Computed values

W(CO)6 on an otherwise clean Ti(0001) surface, intact molecule, surface coverage 0.84 nm^-2
functional: r²SCAN+rVV10
remark: may include a change of the slab's magnetic state; the slab's magnetism is unchecked; the slab's magnetism is probably much exaggerated
adsorbate-induced work-function shift, Δφ: 0.78 eV
adsorbate magnetic moment, Hirshfeld spin analysis, magnitude: 0.03 μ_B